LDA (VWN) run on bcc SF6 (space group Im-3m), at 6 GPa finished: calculated smallest direct gap = 6.747 eV
DD-PBE0+SOC run on C₁₆H₁₁BrO (space group No. 14) finished: calculated smallest direct gap = 3.795 eV